1. Ti2W2Co2CuAg in Pm, 1 + 1 superlattice: DFT (r2SCAN) isotropic aggregate V_S 2.338 km/s, elastic-constant Debye temperature T_D 324.1 K
2. RbCsKCu3P2 in R3m, 1 + 1 superlattice: DFT (PBEsol) isotropic aggregate V_S 1.502 km/s, elastic-constant Debye temperature T_D 171.5 K
3. Ir2SnGe in P-6m2, 1 + 1 superlattice: DFT (PBEsol) isotropic aggregate V_S 2.091 km/s, elastic-constant Debye temperature T_D 269.4 K
4. MgAsP in I212121, 1 + 1 superlattice: SG4 isotropic aggregate V_S 2.248 km/s, elastic-constant Debye temperature T_D 267.7 K